DFT results

A neutral Ge vacancy (5-fold site) in Ca2PdCu4Ge3 in P-4m2 (30-atom cell, from the pure elements) was studied in vdW-DF2 (remark: doubtful: it includes the strain energy of another functional's geometry), where its formation energy equals -0.20 eV.

Ga4N2PSb in Amm2 was studied in hybrid DFT (HSE06), where its density of states within about 0.4 eV of the Fermi level equals 0.117 states/eV per atom.

The (010) surface of Gd2Si2O7 in P21/c (5.5 Å film) was studied in DFT-PBEsol, where its net magnetic moment equals 1.27 μB per atom.

A neutral H interstitial in Sc2Te in I4/mmm (30-atom cell, Sc-rich) was studied in hybrid DFT (HSE06) (remark: doubtful: it includes the strain energy of another functional's geometry), where its formation energy equals -0.68 eV.

Td-tungsten ditelluride was studied in PET-MAD-S 1.6 (machine-learned potential) (remark: doubtful: it includes the strain energy of another functional's geometry), where its formation energy equals -0.12 eV per atom. In the lab, it shows a formation enthalpy of -38 kJ/mol (single crystal, 298.15 K, fluorine combustion calorimetry).

Within DFT (r2SCAN), Rh4CaAs3 in P4/mmm is found to have a lattice constant a of 4.088 Å and a lattice constant c of 8.106 Å.

Within WC, the (110) surface of Na3BrI2 in I4/mmm (6.3 Å thick layer) is found to have an ionization potential of 6.34 eV.

The (11-20) surface of NiAgS2 in P6_3/mmc (5.0 Å thick layer) was studied in SG4 (remark: doubtful: it includes the strain energy of another functional's geometry), where its surface energy equals 0.58 J/m².

The (11-20) surface of Zn2HgBeS4 in R3m (3.8 Å thick layer) was studied in hybrid DFT (HSE06), where its mean distance to the nearest neighbour equals 2.196 Å, its distance between the film's outermost nuclei equals 2.702 Å and its shortest distance between two atoms equals 2.002 Å.

Within DFT-PBEsol, Pd2InF8 in C2/m is found to have a density of states within about 0.4 eV of the Fermi level of 0.247 states/eV per atom.

Within DFT (r2SCAN), SrLiP in P-6m2 is found to have a lattice constant a of 4.283 Å, a lattice constant c of 4.249 Å, a density of 3.088 g/cm³, a mean distance to the nearest neighbour of 2.735 Å and a shortest distance between two atoms of 2.473 Å.

Within hybrid DFT (HSE06), a neutral missing Lu atom (site 2 of 2) in lutetium(III) telluride in Fddd (40-atom supercell) is found to have a calculated widest gap near the Fermi level of 1.161 eV and a calculated gap between filled and empty levels of 0.000 eV.